Calculated properties

r²SCAN+rVV10 gives MgSi2Se5 (No. 63) a net spin moment of 0.0 μB/atom.

r²SCAN+rVV10 predicts that SnIr2O7 (C2/c) has an enthalpy of formation of -1.1 eV atom⁻¹.

r²SCAN+rVV10 predicts that LaMg3InAs4 (No. 156) has a ρ of 4.47 g/cc, an E_compound − E_competing phases of 19 meV atom⁻¹, a cohesive energy per atom of 3.63 eV atom⁻¹ and a DOS at the Fermi level of 0.02 per eV per atom.

DFT (r2SCAN) gives ScRuN (Ibam) an atomic volume of 12 Å3/atom.

r²SCAN+rVV10 predicts that Sc2SnSe5 (No. 15) has a ρ of 4.98 g/cc, an E_compound − E_competing phases of 112 meV atom⁻¹ and a cohesive energy per atom of 4.46 eV atom⁻¹.

r²SCAN+U+rVV10 predicts that Mn3Si6O16 (No. 1) has an atomic volume of 12 Å3/atom.

r²SCAN+rVV10 predicts that Zn3Bi (No. 143) has an atomic volume of 21 Å3/atom.

DFT (r2SCAN) predicts that PdPtZn2 (No. 139) has a net spin moment of 0.0 μB/atom.

DFT (r2SCAN) gives Nb5Al2C3 (No. 166) a bulk modulus B of 201 GPa.

PBEsol+Gutzwiller gives CrTiNb8O7 (No. 123) (bands: pbesol) a Gutzwiller mass enhancement m*/m of 1.10, a Gutzwiller linear specific-heat coefficient γ per f.u. of 27.0 mJ/(mol K²) and a r.m.s. on-site magnetic moment per Cartesian component at the largest-moment site (Gutzwiller method) of 1.96 μB.

r²SCAN+rVV10 gives As4Te4 (No. 14) an elastic shear modulus of 8 GPa and a modulus of elasticity in tension of 20 GPa.

PBEsol+DMFT at 600 K, paramagnetic predicts that Rb7Ag8F24 (Pm-3m) (double counting: following, kelvin: 600) has a PM-state E_gap (DMFT) of 0.0 eV, a m*/m_band (DMFT) of 4.10, a DMFT Sommerfeld coefficient per mole of formula units of 99.6 mJ/(mol K²), a largest dynamically screened local magnetic moment along a single axis in the paramagnetic phase (DMFT) of 0.72 μB and a largest unscreened (instantaneous) local moment along one axis within DMFT of 0.98 μB.